First-principles data

- monoclinic HgF2·H2O (P2_1/c, #14): r²SCAN+rVV10 formation energy -1.34 eV/atom
- trigonal MgCd8TeS8 (P-31m, #162): r²SCAN formation energy -0.77 eV/atom